With HSE06, we obtain for KNa$_5$Bi$_2$ (R$\bar{3}$m) a theoretical energy band gap of 0.3 eV.

Calculations on K$_2$ThO$_3$ (P6$_3$/mcm) with HSE06 yield a theoretical energy band gap of 4.3 eV.

Calculations on alpha-LiAlH$_4$ with DD-RSH-CAM yield a theoretical energy band gap of 7.5 eV.

Calculations on Gd$_2$O$_2$Te (I4/mmm) with PBE yield a theoretical energy band gap of 1.2 eV.